A Ga atom (neighbours O at 1.81, 1.84, 1.85 and 1.87 Å; nearest metal Ga at 2.76 Å; 4.87 Å from the defect) at an O vacancy (charge +1; the missing O was bonded to 2 Ga; nearest metals Ga at 1.9 Å, Ga at 2.9 Å, Ga at 3.1 Å, Ga at 3.4 Å and Ga at 3.5 Å) in Ga₂O₃ with an amorphous structure was studied in LAK on r²SCAN geometries (remark: a learned potential made the glass; this form is never the stable one in HSE06), where its s contribution to the local spin moment in the PAW sphere equals 0.001 electrons, its np↑ − np↓ within the atomic PAW sphere equals 0.001 electrons and its spin-up minus spin-down d occupation in the atom's PAW sphere equals 0.001 electrons.